r2SCAN meta-GGA run on CaMg2Ga2N4 [Cm] finished: average second-order on-site IFC of Ca atoms = 95 N/m, average second-order on-site IFC of Mg atoms = 195 N/m, average second-order on-site IFC of Ga atoms = 279 N/m, average second-order on-site IFC of N atoms = 228 N/m
r²SCAN+U run on BaInCrF6 [P3m1] finished: average second-order on-site IFC of Ba atoms = 69 N/m, average second-order on-site IFC of In atoms = 40 N/m, average second-order on-site IFC of Cr atoms = 455 N/m, average second-order on-site IFC of F atoms = 101 N/m